Calculated properties

HCl adsorbed on Ni/Si-terminated NiSi(111) precovered with 6.9 Cl per nm² (1.16 nm² cell) was studied in rev-vdW-DF2, where its Cl-H bond length within the adsorbate equals 1.30 Å.